Within MS2, orthorhombic Zn₃CdMgTe₅ (space group #44) is found to have an effective mass of electrons of 0.12 m0.

The (100) surface of CaZn2GaAl (space group I-4m2) (8.1 Å film) was studied in HSE06 hybrid DFT, where its theoretical energy gap equals 0.00 eV.

monoclinic In₇Au₂Ba₃ (space group #12) was studied in GGA-PBEsol, where its cell length a equals 10.83 Å, its cell parameter along the b axis equals 6.254 Å and its c-axis length equals 10.30 Å.

Within MACE-MPA-0 (machine-learned potential), a chromium dopant on a molybdenum site (CrMo) in cubic MoWTaTi (space group #216) (1/8 substitution) is found to have a ΔE_sub of 0.31 eV.

Within GGA-PBEsol, the (010) surface of PdNi2Ge2 (space group Pm) (5.5 Å film) is found to have a theoretical energy gap of 0.00 eV.

A neutral Te vacancy in Rb2TeN2 (space group C2/c) (30-atom cell, from the pure elements) was studied in r2SCAN meta-GGA (remark: doubtful), where its ΔEf equals 3.53 eV.

Within HISS, monoclinic ordered AlP₀.₆As₀.₄ (space group #8) is found to have a theoretical energy gap of 2.45 eV.

tetragonal Al₅TiRh₂Cu₄ (space group #139) was studied in r2SCAN meta-GGA, where its E_f equals -0.56 eV/atom.

Neutral antisite antimony on the cobalt sublattice (SbCo) in rhombohedral CoFeTi₂Sb₂ (space group #160) (24 atoms per supercell) was studied in GAM, where its average DOS within approximately ±0.4 eV of the Fermi level equals 0.387 states/eV per atom, its total spin magnetic moment of the cell equals 0.000 μB and its maximum site-projected spin moment equals 0.006 μB.

Within MS-B86bl, tetragonal Pr₂O₂Te (praseodymium oxytelluride) (space group #139) is found to have a magnetic moment per atom of 0.80 μB per atom.

A fluorine dopant on an oxygen site (FO) (site 1 of 3) in orthorhombic Fe₄Sr₄O₁₁ (space group #65) (1/22 substitution) was studied in HSEsol (remark: not the ground state), where its average DOS within approximately ±0.4 eV of the Fermi level equals 0.003 states/eV per atom, its total spin magnetic moment of the cell equals 35 μB and its maximum site-projected spin moment equals 4.059 μB.

The (10-10) surface of hexagonal ZrSc₂O (space group #194) (13.6 Å slab) was studied in r2SCAN meta-GGA, where its surface energy per unit area equals 1.72 J m-2.

A neutral antimony vacancy defect (VSb) (site 6 of 7) in monoclinic AlGa₅InSb₇ (space group #8) (28 atoms per supercell) was studied in HSE06 hybrid DFT, where its theoretical E_LUMO − E_HOMO equals 0.000 eV.

The (110) surface of Ca2Sn2AsP (space group P4mm) (5.9 Å film) was studied in HSE06 hybrid DFT (remark: doubtful), where its average DOS within approximately ±0.2 eV of the Fermi level equals 0.338 states/eV per atom.

Within HSE06 hybrid DFT, a (100) thin film of FeGe₂ (iron digermanide) (around 9 Å in thickness) is found to have an average DOS within approximately ±0.2 eV of the Fermi level of 0.397 states/eV per atom, a spin polarization ratio near the Fermi energy of -7.46 % and a maximum site-projected spin moment of 2.667 μB.

Within HSE06 hybrid DFT, monoclinic Sn₂Zn₂P₃Sb (space group #5) is found to have a theoretical largest eigenvalue gap in the neighborhood of the Fermi level of 1.061 eV and a theoretical E_LUMO − E_HOMO of 1.061 eV.

Within BEEF-vdW, the (101) surface of tetragonal TlCo₂Se₂ (space group #139) (10.9 Å slab) is found to have a magnetic moment per atom of 0.00 μB per atom.

The (100) surface of MoAl4 (space group I4/m) (16.4 Å film) was studied in HISS, where its electron work function equals 4.67 eV.

A neutral oxygen vacancy defect (VO) in tetragonal NiBa₃N₂O (space group #123) (28 atoms per supercell) was studied in r2SCAN meta-GGA, where its mean outward NN displacement Δr around the defect equals 0.133 Å and its maximum change in position of a host atom equals 0.140 Å.

Within DFT-LDA, Zn2Mg2S3Se (space group Pmm2) is found to have an E_f of -1.09 eV/atom.

The (100) surface of orthorhombic Mo₅Sc (space group #65) (11.1 Å slab) was studied in GGA-PBEsol, where its electron work function equals 4.44 eV.

Neutral antisite antimony on the palladium sublattice (SbPd) (site 4 of 5) in tetragonal CuPd₁₂Sb₃ (space group #123) (32 atoms per supercell) was studied in GGA-PBEsol, where its average DOS within approximately ±0.4 eV of the Fermi level equals 0.488 states/eV per atom.

A hafnium dopant on a zinc site (HfZn) in LiNbO3-type zinc metatitanate (space group #161) (1/8 substitution) was studied in r2SCAN meta-GGA, where its cell length a equals 5.124 Å, its c-axis length equals 13.79 Å, its mean distance between the dopant and its 6 nearest neighbours equals 2.082 Å and its change in cell volume per atom equals 1.498 %.

Within SG4, tetragonal Hf₅Si₄ (space group #92) is found to have an average DOS within approximately ±0.4 eV of the Fermi level of 0.508 states/eV per atom.